Compound, Space group, Method, Enthalpy of formation [eV per atom]
GeSe₂S, "P2₁2₁2₁, no. 19", r2SCAN, -0.21
NbSiO₄, "P1, no. 1", r2SCAN, -2.87
CuSnOF₇, "P1̄, no. 2", r2SCAN+rVV10, -1.99
Li2Y2Ge2Mo9O24, R-3m, r2SCAN+rVV10, -2.32
MgHfMn₂, "P3, no. 143", r2SCAN, -0.10
Nb₂V₆BeB₄, "I4/mcm, no. 140", r2SCAN, -0.57
InSbO₄, "P2₁/c, no. 14", r2SCAN+rVV10, -1.79
NaInSnO₄, "Pnma, no. 62", HSE06, -1.67
Cu₄(SO₄)Se, "P1̄, no. 2", r2SCAN+rVV10, -0.76
GeB₂Se₅, "I4₁/a, no. 88", r2SCAN+rVV10, -0.18
Pa2NiC2, I4/mmm, r2SCAN, -0.55
NbGe3, P21/c, r2SCAN, -0.16
LaV₃SiBi, "Amm2, no. 38", r2SCAN, -0.47
Co₈Pd, "I4/mmm, no. 139", r2SCAN, 0.04
LaTi₃O₆, "P2₁/c, no. 14", r2SCAN+U, -3.34
Fr₄Sr₃CaBi₄, "P4̄2m, no. 111", r2SCAN+rVV10, -0.88